DFT results

[r2SCAN] Ti4Ir5Zn (space group P4/mmm, No. 123): reflectivity at 450 nm = 53 %, reflectivity at 550 nm = 52 %, reflectivity at 633 nm = 56 %, reflectivity at 650 nm = 56 %
[r2SCAN] Th3Ni3Sn4 (space group I-43d, No. 220): reflectivity at 450 nm = 50 %, reflectivity at 550 nm = 53 %, reflectivity at 633 nm = 48 %, reflectivity at 650 nm = 48 %
[r2SCAN] Zr6InSb2 (space group P-62m, No. 189): reflectivity at 450 nm = 47 %, reflectivity at 550 nm = 46 %, reflectivity at 633 nm = 59 %, reflectivity at 650 nm = 61 %
[r2SCAN] WPd5Ag2 (space group I4/mmm, No. 139): reflectivity at 450 nm = 62 %, reflectivity at 550 nm = 65 %, reflectivity at 633 nm = 65 %, reflectivity at 650 nm = 66 %
[r2SCAN] ScNiGe3 (space group Cmmm, No. 65): reflectivity at 450 nm = 53 %, reflectivity at 550 nm = 57 %, reflectivity at 633 nm = 59 %, reflectivity at 650 nm = 59 %
[r2SCAN] Sc3RuSi3 (space group C2/m, No. 12): reflectivity at 450 nm = 46 %, reflectivity at 550 nm = 43 %, reflectivity at 633 nm = 43 %, reflectivity at 650 nm = 43 %
[r2SCAN] Rb2LaF6 (space group P-62m, No. 189): reflectivity at 450 nm = 3 %, reflectivity at 550 nm = 2 %, reflectivity at 633 nm = 2 %, reflectivity at 650 nm = 2 %
[r2SCAN] Y6CuAl5 (space group Cmmm, No. 65): reflectivity at 450 nm = 55 %, reflectivity at 550 nm = 58 %, reflectivity at 633 nm = 59 %, reflectivity at 650 nm = 59 %
[r2SCAN+rVV10] La3Bi2Se (space group P-3m1, No. 164): reflectivity at 450 nm = 36 %, reflectivity at 550 nm = 36 %, reflectivity at 633 nm = 36 %, reflectivity at 650 nm = 36 %
[r2SCAN] Ti4VN4 (space group I4/m, No. 87): reflectivity at 450 nm = 58 %, reflectivity at 550 nm = 60 %, reflectivity at 633 nm = 63 %, reflectivity at 650 nm = 63 %
[r2SCAN] LaNiCuIn5 (space group Imm2, No. 44): reflectivity at 450 nm = 61 %, reflectivity at 550 nm = 60 %, reflectivity at 633 nm = 61 %, reflectivity at 650 nm = 62 %
[r2SCAN] AuCdSb (space group F-43m): reflectivity at 450 nm = 67 %, reflectivity at 550 nm = 54 %, reflectivity at 633 nm = 48 %, reflectivity at 650 nm = 48 %
[r2SCAN] V5WMo6 (space group Immm, No. 71): reflectivity at 450 nm = 56 %, reflectivity at 550 nm = 58 %, reflectivity at 633 nm = 59 %, reflectivity at 650 nm = 60 %
[r2SCAN] La2MgRh3As4 (space group P-4m2): reflectivity at 450 nm = 41 %, reflectivity at 550 nm = 38 %, reflectivity at 633 nm = 39 %, reflectivity at 650 nm = 39 %
[r2SCAN] Ti2RhZn (space group P4/mmm): reflectivity at 450 nm = 44 %, reflectivity at 550 nm = 50 %, reflectivity at 633 nm = 56 %, reflectivity at 650 nm = 57 %
[r2SCAN] Ca2Ir3InGa4 (space group P-4m2): reflectivity at 450 nm = 54 %, reflectivity at 550 nm = 58 %, reflectivity at 633 nm = 62 %, reflectivity at 650 nm = 64 %
[r2SCAN] La3YS4 (space group C2/m, No. 12): reflectivity at 450 nm = 25 %, reflectivity at 550 nm = 33 %, reflectivity at 633 nm = 66 %, reflectivity at 650 nm = 70 %
[r2SCAN] La5CoGa2 (space group Pbam): reflectivity at 450 nm = 60 %, reflectivity at 550 nm = 57 %, reflectivity at 633 nm = 55 %, reflectivity at 650 nm = 56 %
[r2SCAN] Hf7As2P2 (space group Imm2, No. 44): reflectivity at 450 nm = 45 %, reflectivity at 550 nm = 48 %, reflectivity at 633 nm = 50 %, reflectivity at 650 nm = 51 %
[r2SCAN] W2Ir2PtB5 (space group Imm2, No. 44): reflectivity at 450 nm = 50 %, reflectivity at 550 nm = 47 %, reflectivity at 633 nm = 54 %, reflectivity at 650 nm = 55 %
[r2SCAN] Au5Ge2Bi2 (space group C2/m): reflectivity at 450 nm = 63 %, reflectivity at 550 nm = 64 %, reflectivity at 633 nm = 65 %, reflectivity at 650 nm = 65 %
[r2SCAN] CaSc4In5 (space group P4/mmm, No. 123): reflectivity at 450 nm = 55 %, reflectivity at 550 nm = 55 %, reflectivity at 633 nm = 57 %, reflectivity at 650 nm = 57 %
[r2SCAN] Pd5AgAu2 (space group Pbam, No. 55): reflectivity at 450 nm = 55 %, reflectivity at 550 nm = 61 %, reflectivity at 633 nm = 64 %, reflectivity at 650 nm = 65 %
[r2SCAN] Mg2RuAl (space group P4mm, No. 99): reflectivity at 450 nm = 49 %, reflectivity at 550 nm = 51 %, reflectivity at 633 nm = 57 %, reflectivity at 650 nm = 57 %
[r2SCAN] Y2Pd6B (space group R-3m, No. 166): reflectivity at 450 nm = 49 %, reflectivity at 550 nm = 52 %, reflectivity at 633 nm = 52 %, reflectivity at 650 nm = 51 %
[r2SCAN] ScAlB4 (space group Cmmm, No. 65): reflectivity at 450 nm = 44 %, reflectivity at 550 nm = 45 %, reflectivity at 633 nm = 50 %, reflectivity at 650 nm = 51 %
[r2SCAN] ScMgZn17 (space group R3m): reflectivity at 450 nm = 73 %, reflectivity at 550 nm = 69 %, reflectivity at 633 nm = 65 %, reflectivity at 650 nm = 64 %
[r2SCAN] NaCl-type YS: reflectivity at 450 nm = 45 %, reflectivity at 550 nm = 80 %, reflectivity at 633 nm = 87 %, reflectivity at 650 nm = 88 %
[r2SCAN+rVV10] CdBi2 (space group C2/m, No. 12): reflectivity at 450 nm = 75 %, reflectivity at 550 nm = 76 %, reflectivity at 633 nm = 78 %, reflectivity at 650 nm = 78 %
[r2SCAN] Mn2CrAl (space group P4/mmm): reflectivity at 450 nm = 48 %, reflectivity at 550 nm = 47 %, reflectivity at 633 nm = 47 %, reflectivity at 650 nm = 47 %
[r2SCAN] ErRu2Si2 (space group I4/mmm): reflectivity at 450 nm = 39 %, reflectivity at 550 nm = 46 %, reflectivity at 633 nm = 46 %, reflectivity at 650 nm = 46 %
[r2SCAN] LaCo6Ge6 (space group P6/mmm, No. 191): reflectivity at 450 nm = 46 %, reflectivity at 550 nm = 50 %, reflectivity at 633 nm = 51 %, reflectivity at 650 nm = 52 %